{"formula": "magnesium monosulfide", "sg": "P6_3mc", "xc": "PBE0@PBE", "calculated E_g (direct) [eV]": 5.195}
{"formula": "Co2PdPt", "sg": "Cmmm", "case": "-1% uniaxial strain along [001]", "xc": "PET-OMat-S (machine-learned potential)", "tension-positive uniaxial stress [GPa]": -2.844}